TlRb$_2$CsAt$_4$ (R-3m)
functional: r2SCAN+rVV10
cell volume per atom: 45 Å^3/atom